Simulation summary

clean W(110), surface W atom (bonded to 10 W, and to P of the adsorbate; level with the adsorbate-free surface's top heavy atom) beside reacted BuPO3H2 (split into C4H10O2P (on W) and OH (on W)), coverage = 0.67/nm2 by r²SCAN+rVV10 (remark: other products may be lower) -> minimum W–W bond length 2.71 Å, max. W-W bond distance 3.23 Å, interatomic distance of the W-P bond (substrate to adsorbate) 2.39 Å